With TASK, we obtain for F on N's site with added H near the interface of Si3N4 on the polar faces of GaN (3.2 Å inside GaN from interface 1, Si3N4/GaN on the (0001) Ga face) (remark: one site in one model; shallow levels aren't counted; its depth differs with its charge) a stable charge with the Fermi level at the VBM of GaN of 3 e and a stable charge with the Fermi level at the CBM of GaN of 1 e.